hexagonal niobium tungsten germanide NbWGe (P-62m); PET-OMAD-S (machine-learned potential); bulk modulus: 218 GPa
tetragonal Sc-Ru-Ga compound Sc3Ru2Ga (P4/mmm); PET-OMat-S (machine-learned potential); bulk modulus: 111 GPa